First-principles data

Crystal, Symmetry, System, Theory, Remark, (+2/+1) CTL below the CBM [eV]
Ca2Ti3O8 (calcium titanium oxide), "C2/m, no. 12", Ti-on-Ca antisite defect, DD-RSH-CAM, further charges may be stable, 1.08